Calculations on eta carbide (Fe₂C) with optB88-vdW yield an energy of formation of 0.0 eV/atom. In the lab, Fe2C (phase not stated) shows a formation enthalpy of 4.93 kcal/mol (298 K).
With HSE, we obtain for chalcopyrite LiInTe2 (I-42d) a volume of 33 Å³/atom.
With r²SCAN, we obtain for the (101) surface plane of orthorhombic Ge1 Mo1 Zr1 (Pnma, no. 62) a work function of 3.7 eV.
Calculations on Zr3Cd2O (P4132) with r2SCAN+rVV10, with independent particles yield a film's extinction coefficient k at 193 nm of 2.09 and a film's refractive index n at 193 nm of 1.37.